First-principles data

We ran PBEsol on antipolar orthorhombic (Pbca) ZrO₂ doped with 6.25 cat.% Al, charge-compensated by oxygen vacancies on 1.56% of the O sites (-1% biaxial strain relative to the polar phase's (111) plane, lowest-energy orientation for this phase, one Zr₃₀Al₂O₆₃ SQS cell) (remark: not checked against measurements; the polar phase is strongly distorted) and found that its energy relative to the polar orthorhombic Pca2_1 film is 1.4 meV per formula unit.
We ran ωB97M-V//ωB97X-D3(BJ) on gaseous PdOF (name: fluorooxopalladium) and found that its proportion of Pd 4d character in the vertically ionised molecular orbital is 48 %, its proportion of F 2p character in the vertically ionised molecular orbital is 19 %, its proportion of O 2p character in the vertically ionised molecular orbital is 12 %, its proportion of Pd 5s character in the vertically ionised molecular orbital is 8 %, its proportion of the orbital losing an electron on vertical ionization that is not described by the free atoms' occupied shells is 13 % and its r_rms (ionized orbital, vertical ionization) is 1.4 angstrom.
We ran CCSD(T)//ωB97X-D3(BJ) on the SeO₂ + F⁻ channel of DEA to gaseous SeO₂F (remark: not checked against measurements) and found that its minimum energy thermochemically required for the reaction at 0 K is -1.66 eV.
We ran r2SCAN+rVV10 on a Si dangling bond (backed by two Si and one Ge, a model of the Pb1 centre) near the interface of SiO2 on Si0.75Ge0.25(001) strained to Si (1.0 Å into the Si0.75Ge0.25 from interface 1, total charge 0, reaction: Si-H + HF → Si-F + H2) (remark: one path at one site in one model; the products have a lower arrangement; not checked against measurements) and found that its ΔE of the final state (reference: passivated site alone at q = 0 and free HF) is -0.24 eV.
When interstitial Fe in B4C (Cm) (with the pure elements as reservoirs) is calculated with r2SCAN with HSE06 band edges (remark: a lower state may be missing; not checked against measurements), the formation energy with the Fermi level at midgap is 3.81 eV and the preferred defect charge q with the electron chemical potential at mid-gap is 0.00 e.
When platinum substituting for silicon in β-silicon nitride (charge -3, spin 1/2, about C1 symmetry, nucleus: N with 2 Si at 1.64 to 1.67 Å and 1 Pt at 2.00 Å, 2.0 Å from the atom with the most spin) is calculated with HSE06, the PAW-sphere p spin population of the atom is 0.014 electrons.
When gaseous AlCl(NH3) (name: amminechloroaluminium) is calculated with binary-encounter-Bethe (BEB) theory on Hartree-Fock orbitals with an ωB97M-V threshold (remark: not checked against measurements), the electron-impact ionization rate constant (Maxwellian EEDF, Te = 2 eV) is 9.8e-16 m³/s, the electron-impact ionization rate constant (Maxwellian EEDF, Te = 3 eV) is 5.2e-15 m³/s, the electron-impact ionization rate constant (Maxwellian EEDF, Te = 5 eV) is 2.4e-14 m³/s and the electron-impact ionization rate constant (Maxwellian EEDF, Te = 10 eV) is 9.3e-14 m³/s.
When a t-HfO₂ (101) slab in vacuum (P42/nmc, 5 cation layers) (indexed with a = 3.6 Å, b = 3.6 Å, c = 5.2 Å, coverage of 5 H₂O per 45 Å² on each surface) is calculated with r2SCAN+rVV10 (remark: not checked against measurements; it may have no barrier to the lower form; only metastable), the E_form from bulk monoclinic P21/c and free molecular H₂O at 0 K is -30.7 meV per cation and the energy relative to the most stable structure found for this film is 10 meV per cation.
When gaseous HfEtCl3⁻ (doublet, anion of: trichloro(ethyl)hafnium) is calculated with ωB97X-D3(BJ), the distance between the central Hf atom and a coordinating C atom is 2.254 angstrom, the distance between the central Hf atom and a coordinating Cl atom is 2.435 angstrom, the minimum C-Hf-Cl angle is 93 degrees, the widest C–Hf–Cl angle is 134 degrees, the smallest Cl–Hf–Cl bond angle is 100 degrees and the widest Cl–Hf–Cl angle is 147 degrees.
We ran LDA on wurtzite Al0.67Sc0.33N with Ca on 8.33% of the cation sites and O on 8.33% of the anion sites (stress-free, one quasi-random Al28Sc16Ca4N44O4 cell, uniform polarization reversal through the layered hexagonal structure) (remark: not checked against measurements) and found that its activation barrier for ferroelectric switching is 58.9 meV per formula unit, its relative energy of the reversed state (initial state = 0, dopants not redistributed) is 13.0 meV per formula unit and its switched charge density along c divided by two (Ps) is 96.8 μC/cm2.
When the aqueous cleavage of the Si-Si bond of Si(SiH3)2(OH)-SiH3 (a cluster model of silicon) by F⁻ with NH4⁺ (3 further explicit waters, etchant at 1 mol/L, its parts already together, associative path) is calculated with ωB97M-V/SMD//B3LYP-D4 (remark: this method missed its lab check; in ωB97M-V/SMD it lies below a neighboring minimum, so is no barrier from that side), the free energy of the second transition state (Si–Si bond breaking) with respect to the isolated reactants at 25 °C is 62.5 kJ mol⁻¹ and the Gibbs free energy change at 25 °C from the isolated reactants to the third transition state (transfer of hydrogen) is 60.3 kJ mol⁻¹.
When Hf₀.₅Zr₀.₅O₂ in the tetragonal P42/nmc phase with 6.25% tin substitution on the cation sublattice (0% biaxial strain relative to the polar phase's (001) plane, lowest-energy orientation for this phase, one Hf₁₅Zr₁₅Sn₂O₆₄ SQS cell) is calculated with PBEsol (remark: not checked against measurements), the shortest edge length of the pseudo-cubic unit cell is 5.033 angstrom, the intermediate pseudo-cubic cell parameter is 5.066 angstrom and the length of the longest pseudocubic cell edge is 5.248 angstrom.
When Ta_5 on Si(111):CH₃, one CH₃ per outermost Si atom (lowest-energy geometry found, no chemical reaction with the support) is calculated with rev-vdW-DF2 (remark: the same calculation in r2SCAN+rVV10 missed its lab check; rests on an intact structure that is metastable against reacting with the surface), the per-atom energy with the bulk metal as zero is 3.35 eV, the average binding energy per atom of the supported cluster, free-atom reference (positive = bound) is 4.90 eV and the E_3 + E_2 − EN (adsorbed clusters, N the total number of atoms) is 7.47 eV.
When N occupying the oxygen site in a-InGaZnO₄ (at an O site originally bonded to Ga at 1.88 Å, Zn at 2.06 Å, Ga at 2.15 Å, In at 2.18 Å, Fermi level at the conduction band minimum, against ½N2 and ½O2) is calculated with HISS (remark: a learned potential made the glass; not checked against measurements, and a related check on crystals missed; one site in one model; may include the glass's own relaxation), the energy required to form the defect in charge state -1 is 3.34 eV.
We ran PBEsol + defect scattering theory on a tantalum substitutional in Ir (iridium) (Fm3̄m, no. 225) (remark: spin-orbit coupling would change it) and found that its dρ_0/dc (c → 0) is 2.53 μΩ cm per at.%.
We ran ωB97M-V//PBE0-D3(BJ) on the gas-phase reaction AlH2Ph → AlH2 + Ph (remark: not checked against measurements) and found that its bond dissociation enthalpy (BDE) at 298 K is 399.5 kJ mol⁻¹, its ΔG_rxn at 298 K and 1 bar is 351 kJ mol⁻¹, its ΔG_rxn at 500 K and 1 bar is 317 kJ mol⁻¹ and its ΔG_rxn at 700 K and 1 bar is 285 kJ mol⁻¹.
When the reactant complex of the gas-phase ligand exchange Pt(CH2CHCH2)2 + AlCl3 → Pt(CH2CHCH2)Cl + Al(CH2CHCH2)Cl2 (singlet) is calculated with r2SCAN-D4//ωB97X-D3(BJ) (remark: not checked against measurements), the enthalpy relative to the separated reactants at 298 K is -98.6 kJ mol⁻¹.
We ran harmonic transition-state theory on RPBE//rev-vdW-DF2 on the reaction CpH* → (Cp)* + H* on Rh(111) and found that its log10 k_fwd (s⁻¹) at 200 °C is 10.3, its log10 k_fwd (s⁻¹) at 300 °C is 10.9, its log10 k_fwd (s⁻¹) at 400 °C is 11.2, its log10 of the reverse rate constant in s⁻¹ at 300 °C, per site at unit coverages is 5.3 and its log10 of the fraction of gas-phase collisions with the surface that lead to reaction at 300 °C is -0.6.
When bis(ethylcyclopentadienyl)ruthenium adsorbed on a full inhibitor layer of benzaldehyde (bound by benzaldehyde → C7H5O* + ½ H2; 2.5 per nm²) on clean Ru(0001) surface (surface cell area 1.57 nm², p = 10 Pa) is calculated with transition-state theory on rev-vdW-DF2//r2SCAN+rVV10 (remark: not checked against measurements; with estimated vibrations), the log10 θeq of the intact molecule at 250 °C, neglecting reactions is -6.6.
When a surface Co atom (bonded to 7 Si, and to C of the adsorbate; 0.7 Å below the adsorbate-free surface's top heavy atom) beside intact adsorbed CO2 on clean CoSi₂(111) with the surface stacking sequence Si/Co/Si (θ = 0.91 nm⁻²) is calculated with RPBE ΔSCF on r2SCAN+rVV10 geometries (remark: its lab check passed, but had no case like this; its calibration, in a metal, may not carry over), the Co 2p3/2 binding energy (referenced to the Fermi level, calibrated to one measured line) is 778.93 eV.
When a free-standing 0.45 nm diameter [0001] nanowire of Co (P63/mmc) (6 atoms per repeat) is calculated with PBEsol (remark: this method missed its lab check on elements' work functions), the workfunction ϕ is 4.25 eV.
We ran RPBE//rev-vdW-DF2 on the H₂O* + F* -> HF* + OH* step on the Al-terminated θ-CuAl₂(001) slab (remark: a lower minimum lies just before the saddle; the top lies below the separated reactants or products) and found that its reaction barrier referenced to the separately adsorbed reactants is 0.69 eV.
When the reaction AlH(EtCp)* → AlH* + (EtCp)* on Al/Co-terminated CoAl(110) is calculated with harmonic transition-state theory on rev-vdW-DF2 (remark: this method missed its lab check on barriers; no saddle, and the path may rise further), the log10 k_fwd (s⁻¹) at 200 °C is 5.3, the log10 k_fwd (s⁻¹) at 300 °C is 6.8, the log10 k_fwd (s⁻¹) at 400 °C is 7.8 and the log10 of the reverse rate constant in s⁻¹ at 300 °C, per site at unit coverages is 5.8.
We ran r2SCAN-D4/SMD//B3LYP-D4 on the aqueous reaction HF + H11N7Si4 (SMILES N[Si]12N[SiH]3N[SiH](N[SiH](N3)N1)N2) → H12FN7Si4 (SMILES N[SiH]1N[SiH]2N[SiH](N1)N[Si](N)(F)N2) (undissociated solutes at 1 mol L⁻¹ in pure water, no explicit solvent molecules) (remark: checked against only a few measurements; the continuum hydrates HF too weakly) and found that its ΔrG(25 °C) is -141.2 kJ mol⁻¹.